Task: estimate the r2SCAN+rVV10 result for Ba3AsS [P21/m].
Answer: elastic stiffness C46 -0.5 GPa

Task: estimate the DFT (r2SCAN) result for LaMn₂GeN [Cmcm].
Answer: elastic stiffness C44 75.5 GPa, elastic stiffness C55 71.0 GPa and elastic stiffness C66 65.4 GPa

Task: estimate the DFT (r2SCAN) result for anhydrous sodium sulfate-V.
Answer: elastic stiffness C44 16.0 GPa, elastic stiffness C55 24.2 GPa and elastic stiffness C66 21.1 GPa

Q: What does DFT (r2SCAN) give for CaIr2Al2 [P4/nmm]?
A: The elastic stiffness C11 is 190 GPa, the elastic stiffness C12 is 83.7 GPa, the elastic stiffness C13 is 108 GPa, the elastic stiffness C33 is 182 GPa, the elastic stiffness C44 is 37.7 GPa and the elastic stiffness C66 is 51.6 GPa.

Task: estimate the DFT (r2SCAN) result for HfCuGe [Pnma].
Answer: elastic stiffness C11 248 GPa, elastic stiffness C12 118 GPa, elastic stiffness C13 87.3 GPa, elastic stiffness C22 240 GPa, elastic stiffness C23 127 GPa and elastic stiffness C33 231 GPa

Task: estimate the DFT (r2SCAN) result for ordered Hf₀.₅Zr₀.₅Sb₀.₅P₀.₅ [P3̄m1].
Answer: elastic stiffness C11 189 GPa, elastic stiffness C12 77.6 GPa, elastic stiffness C13 94.9 GPa, elastic stiffness C33 213 GPa, elastic stiffness C44 116 GPa and elastic stiffness C14 -1.0 GPa

Q: What does DFT (r2SCAN) give for C36 TaZn2 [P63/mmc]?
A: The elastic stiffness C11 is 307 GPa, the elastic stiffness C12 is 95.1 GPa, the elastic stiffness C13 is 102 GPa, the elastic stiffness C33 is 311 GPa and the elastic stiffness C44 is 104 GPa.

Task: estimate the DFT (r2SCAN) result for Sc₆ZnAl₃ [P2₁/m].
Answer: elastic stiffness C46 24.2 GPa

Q: What does r2SCAN+rVV10 give for NH₄BAsO₄F [Cc]?
A: The elastic stiffness C44 is 23.9 GPa, the elastic stiffness C55 is 24.1 GPa, the elastic stiffness C66 is 35.8 GPa, the elastic stiffness C15 is 2.1 GPa, the elastic stiffness C25 is -1.3 GPa and the elastic stiffness C35 is -1.2 GPa.

Task: estimate the r2SCAN+rVV10 result for Ba₂YInSe₅ [Cmc2₁].
Answer: elastic stiffness C11 89.2 GPa, elastic stiffness C12 23.4 GPa, elastic stiffness C13 32.1 GPa, elastic stiffness C22 54.6 GPa, elastic stiffness C23 28.0 GPa and elastic stiffness C33 61.0 GPa

Task: estimate the r2SCAN+U result for iron uranate (FeUO₄) [Pca2₁].
Answer: elastic stiffness C11 225 GPa, elastic stiffness C12 112 GPa, elastic stiffness C13 91.3 GPa, elastic stiffness C22 178 GPa, elastic stiffness C23 101 GPa and elastic stiffness C33 165 GPa

Task: estimate the DFT (r2SCAN) result for Mn₇Co [Im3̄m].
Answer: elastic stiffness C11 126 GPa, elastic stiffness C12 71.0 GPa and elastic stiffness C44 95.5 GPa